DFT results

| Crystal | Symmetry | Case | expt. | Functional | Remark | Result |
|---|---|---|---|---|---|---|
| Ti3Mo2Cu | P4/mmm | - | - | PET-OMat-S (machine-learned potential) | - | volume per atom 16 Å³/atom |
| WTiZrSnS8 | P-1, #2 | - | - | r2SCAN+D3(BJ) | - | volume per atom 21 Å³/atom |
| ordered LaZnAl0.5Ga0.5 | Cm, #8 | - | - | HSE12s | - | volume per atom 23 Å³/atom |
| RhCu2 | Immm | - | - | DFT-PBEsol | - | λe-ph 0.244; conduction-electron mean free path at 300 K 9.988 nm |
| Sc2TaNbO8 | P-1 | - | - | DFT-PBEsol | doubtful: the cell and its end members may not have kept one structure | ΔE_mix vs. P21/c ScTaO4 and P21/c ScNbO4 0.141 meV/atom |
| ZrIr2Zn | P4/mmm, #123 | (110) in-plane biaxial strain of +1.5% | - | DFT-HSE06 | - | lowest zone-center optical phonon frequency (negative if imaginary) 128.2 cm^-1 |
| ordered Be2Si0.5Ge0.5 | R-3m, #166 | - | - | PET-OMAD-S (machine-learned potential) | - | lowest zone-center optical phonon frequency (negative if imaginary) -105.4 cm^-1 |
| VRh2Ga | Fm-3m, #225 | - | - | DFT-r2SCAN | - | volume per atom 14 Å³/atom |
| BaMg2SbBi | P3m1, #156 | - | - | DFT-PBEsol | - | hole effective mass mh* harmonically averaged over directions 0.182 m₀; VRH shear modulus G 24.15 GPa; polycrystalline Young's modulus (Hill) 59.58 GPa; elastic stiffness c11 70.47 GPa; elastic stiffness c12 21.90 GPa |
| W5Nb3 | P-4m2, #115 | lattice fixed to that of W5Mo3 | - | r2SCAN+SOC | doubtful | DOS within ~0.2 eV of EF 0.744 states/eV per atom |
| InAlO3 | Pm-3m, #221 | - | - | WC | - | DOS within ~0.2 eV of EF 0.281 states/eV per atom |
| ZrNi2Si2 | I4/mmm, #139 | - | - | mBEEF | - | DOS within ~0.2 eV of EF 0.511 states/eV per atom |
| ordered Mg0.75Hg0.25S | Cmmm, #65 | [100], [010] shear strain component = +3.6% | - | DFT-PBEsol | - | ΔE vs. the undeformed cell 3.103 meV/atom; shearing stress (τ) 1.507 GPa |
| PtAl4Sn | P4/mmm, #123 | lattice fixed to that of PtAl4Ge | - | DFT-HSE06 | - | computed band-gap energy 0.0 eV |
| B11 TiCu | - | [100], [001] shear strain component = +4.5% | - | SCAN | - | computed band-gap energy 0.0 eV |
| ordered Hf0.5Zr0.5S0.5SeTe0.5 | P1, #1 | - | - | rVV10 | - | volume per atom 27 Å³/atom |
| HfNb3CN2 | Imm2, #44 | - | - | DFT-HSE06 | - | computed band-gap energy 0.0 eV |
| SiGe3O8 | C2/m | - | - | HSE06+BSE | - | refractive index at λ = 589 nm from the Bethe–Salpeter equation 1.935 |
| ScAlO3 | R3c, #161 | - | - | DFT-PBEsol | - | static εr 16 |
| WSi3O8 | Immm, #71 | - | - | SevenNet-l3i5 (machine-learned potential) | - | VRH shear modulus G 116.1 GPa; polycrystalline Young's modulus (Hill) 300.1 GPa; polycrystalline Poisson's ratio ν (Hill average) 0.293; polycrystalline longitudinal sound velocity 8.147 km/s; vt (polycrystal) 4.411 km/s; elastic Debye temperature θD 699.7 K |
| BaV2PdO8 | P-3, #147 | (11-20) in-plane biaxial strain of -2% | - | PBEsol+DMFT | - | long-time d-shell moment in the paramagnet (maximum over sites) 0.012 Bohr magnetons; maximum instantaneous local moment of a d shell 1.107 Bohr magnetons |
| MoIrZn | P4mm | - | - | DFT-PBEsol | - | electrical resistivity at 300 K 16 μΩ·cm |
| CsClF6 | R-3m, #166 | under uniaxial strain of +2% in the [11-20] direction, other dimensions fixed | - | DFT-r2SCAN | - | lowest zone-center optical phonon frequency (negative if imaginary) 39.55 cm^-1; orientationally averaged electronic relative permittivity εr,∞ 2.289; long-wavelength refractive index n∞ averaged over polarisation directions 1.513 |
| Zn4SeTe3 | I-42m | - | - | DFT-PBEsol | - | electron effective mass 0.09 m₀ |
| LiRh2Al | Fm-3m, #225 | - | - | DFT (LDA) | - | lowest zone-center optical phonon frequency (negative if imaginary) 174.2 cm^-1 |
| Y6Zn2Al3In | I4mm | - | - | DFT-PBEsol | - | DOS within ~0.4 eV of EF 0.576 states/eV per atom; VRH shear modulus G 39.79 GPa; polycrystalline Young's modulus (Hill) 99.91 GPa; maximum phonon frequency at Γ (simulation cell) 265.2 cm^-1; ΔE_mix vs. P4/mmm Y3ZnAl2 and P4/mmm Y3ZnIn2 5.468 meV/atom; polycrystalline Poisson's ratio ν (Hill average) 0.255 |
| ZrRuNiZn | F-43m, #216 | - | - | DFT (LDA) | - | DOS within ~0.2 eV of EF 0.304 states/eV per atom; average electron speed at the Fermi level 3.735 10⁵ m/s |
| In3BN4 | P-43m, #215 | P = 6 GPa | - | DFT-HSE06 | - | computed minimum direct band gap 1.538 eV |
| MgMnNi4Au2N2 | I4/mmm, #139 | (100) in-plane biaxial strain of -3% | - | DFT-PBEsol | not the ground state | DOS within ~0.2 eV of EF 0.472 states/eV per atom; spin polarization ratio near the Fermi energy 2.28 %; largest on-site spin moment 2.665 Bohr magnetons; ΔE vs. the undeformed cell 20.45 meV/atom; average in-plane stress (tensile positive) -10.10 GPa |
| ordered AgIn1.5Al1.5 | R32, #155 | - | - | DFT-HSE06 | doubtful: it relaxed to a cell whose proportions differ from the given one's by over 8% | DOS within ~0.2 eV of EF 0.391 states/eV per atom |
| rhombohedral Bi2Te3 | R-3m, #166 | - | smallest direct gap 0.18 eV | RS-DDH | - | computed minimum direct band gap 0.640 eV |
| α-Zr2N2S | - | uniaxial strain ε = -2.4% along [0001] | - | DFT-r2SCAN | - | ΔE vs. the undeformed cell 6.003 meV/atom; σ_uniaxial (tensile > 0) -5.311 GPa |